Within PBE0-D3(BJ), the gas-phase reaction Ca(dmap)2 → Ca(dmap) + dmap (dmap: 1-dimethylamino-2-propoxo) is found to have a Ca-O distance to the leaving ligand in the reactant of 2.128 Å, a Ca-N distance to the leaving ligand in the reactant of 2.514 Å, a total Wiberg-Mayer bond order to the leaving ligand of 0.38, a Bader charge on the leaving ligand in the reactant of -0.80 e and an electronic dissociation energy to unrelaxed fragments of 477 kJ/mol.
Within HSE06 on r²SCAN geometries, a Ga atom (bonded to 4 O; 3.13 Å from the defect) at interstitial H (charge +1; as a hydroxyl; nearest metals Ga at 2.4 Å, In at 2.6 Å, In at 2.8 Å, Zn at 2.9 Å and Ga at 3.1 Å) in amorphous InGaZnO4 quenched at 270 K/ps (remark: such values missed their lab check; a learned potential made the glass) is found to have a quadrupole coupling C_Q of ⁷¹Ga of 30.1 MHz.
Within HSE06 on r²SCAN geometries, rhombohedral InGaZnO4 (R3m) with Y substituting for 25% of the Zn (3.1×10²¹ dopants per cm³) (gallium and zinc occupying different crystal layers, neutral dopant superlattice, r2SCAN cell parameters of the undoped host, SOC excluded) (remark: not checked against measurements) is found to have a band velocity relative to the undoped band's (corrected for the array's band folding, at the Fermi surface) of 1.04, a spectral weight kept by the unfolded band (at the Fermi surface) of 93 %, a share of the band on Y (at the Fermi surface) of 2.8 % and a share of the band on the replaced atom before doping (at the Fermi surface) of 2.0 %.
the homogeneous gas reaction in which Nb(CH3O)5 and BH3 swap ligands to yield NbH(CH3O)4 and BH2OCH3 was studied in ωB97X-D3(BJ), where its reaction entropy at 298 K and 1 bar equals 20.3 J/(mol K) and its zero-point contribution to the reaction enthalpy equals 7.7 kJ/mol.
the gas-phase reaction Ge(OiPr)4 → Ge(OiPr)3 + OiPr was studied in PBE0-D3(BJ), where its Ge-O distance to the leaving ligand in the reactant equals 1.751 Å, its total Wiberg-Mayer bond order to the leaving ligand equals 0.78, its relaxed force constant of the bond that breaks equals 404 N/m, its Bader charge on the leaving ligand in the reactant equals -0.62 e and its electronic dissociation energy to unrelaxed fragments equals 400 kJ/mol.
Within scalar-relativistic LDA, the Ne–K pair (neutral atoms, isolated) (ΔE = E_pair − ΣE_atom, lowest electronic state identified) (remark: not checked against measurements) is found to have an interaction energy (0.125 Å apart) of 9658.1 eV, an interaction energy (0.15 Å apart) of 7092.4 eV, an interaction energy (0.2 Å apart) of 4136.4 eV, an interaction energy (0.25 Å apart) of 2593.1 eV, an interaction energy (0.3 Å apart) of 1731.3 eV and an interaction energy (0.35 Å apart) of 1223.2 eV.
Within r²SCAN+rVV10, a vacuum-separated ZrO2 (210) slab containing 8 cation planes and constructed from the antipolar orthorhombic structure (space group Pbca) (indexed with a = 10.1 Å, b = 5.3 Å, c = 5.1 Å, no adsorbates) (remark: the same calculation in HSE06 missed its lab check; the k-mesh can miss a band edge) is found to have an ionisation energy (from the bulk band edge, mean of both faces) of 6.26 eV.
single V atom on free-standing ML 1T-SnS2 with a top-bottom S vacancy pair at the shortest possible separation was studied in RPBE on r²SCAN+rVV10 geometries (remark: the same calculation in r2SCAN+rVV10 missed its lab check; a lower state that displaces an atom of the sheet isn't counted), where its binding energy (at its deepest site, against the free atom, positive if bound) equals 5.00 eV and its energy relative to an adatom on the pristine sheet (at its deepest site) equals -0.67 eV.
Within DD-PBE0 on HSE06 geometries, a nearest-neighbor P_Si–N_i pair in 4H-carborundum (4H polytype, charge +1, spin 1/2, on the quasi-cubic site of Si, about C1 symmetry, nucleus: Si with 4 C at 1.82 to 1.89 Å, 1.82 Å from the atom with the most spin) (remark: the isotropic part lacks core polarization) is found to have an isotropic ²⁹Si hyperfine coupling a of 29.1 MHz and an axial ²⁹Si hyperfine coupling b (A∥ = a + 2b) of 1.02 MHz.
the acidic hydrolysis of SiH3-Br with H3O⁺ in aqueous solution (Si–Br bond scission) (plus 3 explicit H2O, etchant conc. 1 M, proceeding associatively) was studied in DLPNO-CCSD(T)/CBS//B3LYP-D4 plus ωB97M-V/SMD solvation (remark: this method missed its lab check; the change with temperature is unreliable; rough, as its top isn't a saddle; probably too high, as the hydronium must stay beside the bond), where its log10 of the Eyring rate per bond in s⁻¹ (80 °C, 1 mol/L of etchant) equals 2.1 and its log10 of the Eyring rate per bond in s⁻¹ (160 °C, 1 mol/L of etchant) equals 2.4.
Within HSE06, a nearest-neighbor B_Ga–Vac_Ga pair in zinc-blende gallium monoarsenide (at the lowest point of the migration energy curve) (remark: the same calculation in r2SCAN missed its lab check) is found to have a lowest principal value of the elastic dipole (positive if it expands the crystal) (charge -3, Fermi level at the valence band top) of -16.6 eV, a middle principal value of the elastic dipole (positive if it expands the crystal) (charge -3, Fermi level at the valence band top) of -16.0 eV and a highest principal value of the elastic dipole (positive if it expands the crystal) (charge -3, Fermi level at the valence band top) of -13.4 eV.
Within DD-PBE0 on HSE06 geometries, Au_Si in β-trisilicon tetranitride (P63/m) (charge -2, spin 1/2, about C1 symmetry, nucleus: N with 2 Si at 1.65 Å and 1 Au at 2.06 Å, 2.06 Å from the atom with the most spin) is found to have an isotropic ¹⁴N hyperfine coupling a of 4.92 MHz, an axial ¹⁴N hyperfine coupling b (A∥ = a + 2b) of 3.50 MHz, a quadrupole coupling eQVzz/h of ¹⁴N of -1.27 MHz and a net spin on the atom (in its Voronoi cell) of 0.061 electrons.
Within PBEsol on rescaled r²SCAN geometries (VASP), substitutional Mg on the Ru site at the (111) intrinsic stacking fault in elemental ruthenium (Fm-3m) (with respect to the same site in the bulk) (remark: not checked against measurements; the reference site may not be converged) is found to have a site energy (1.1 Å from the fault's middle, in hexagonal stacking) of 0.413 eV, a site energy (3.2 Å from the fault's middle, in cubic stacking) of 0.068 eV and a site energy (5.4 Å from the fault's middle, in cubic stacking) of -0.113 eV.
gaseous RuH2Cl2⁺ (quartet, rearranged, cation of: dichlorodihydridoruthenium) was studied in ωB97X-D3(BJ), where its zero-point energy equals 0.452 eV, its lowest harmonic wavenumber equals 52 cm-1 and its highest harmonic wavenumber equals 2905 cm-1.
Within RPBE//rev-vdW-DF2, the elementary step CH3CNHCH3* → CH3CNHCH2* + H* at the Ni/Si-terminated (111) surface of NiSi is found to have an activation barrier from the adsorbed reactant of 1.72 eV.
The reaction O-H* + SiMe(NMe2)3 → O-SiMe(NMe2)2* + HNMe2 (SiMe(NMe2)3 = tris(dimethylamino)(methyl)silane) on methylated a-SiO2 (SiOCH model) with 2.8 Si-CH3 and 1.4 OH per nm² (slab cell with a surface area of 1.45 nm²) was studied in r²SCAN+rVV10 (remark: one patch of a glass that a learned potential made; the slab may have a lower form), where its H-N distance at the transition state (a bond that the reaction forms) equals 1.04 Å, its Si-O distance at the transition state (a bond that the reaction forms) equals 2.39 Å, its O-H distance at the transition state (a bond that the reaction breaks) equals 1.74 Å, its Si-N distance at the transition state (a bond that the reaction breaks) equals 1.90 Å, its lower bound on the transition state's imaginary frequency equals 81 cm-1 and its zero-point correction to the transition-state energy (relative to the separated reactants) equals 0.16 eV.